r2SCAN on r2SCAN+rVV10 geometries predicts that an N atom (bonded to C and Ta) of intact adsorbed Ta(NtBu)(NEt2)3 on pristine (0001) facet of β-phase Si$_3$N$_4$ (θ = 0.67 nm⁻²) (remark: the surface is metastable, as it has a lower form) has a Bader charge of N (ground state) of -1.20 e, a Bader charge of N (with the core hole, counting its charge) of -1.09 e and an adsorbate's gain of Bader electrons with the core hole (which overstates the charge transfer) of 0.20.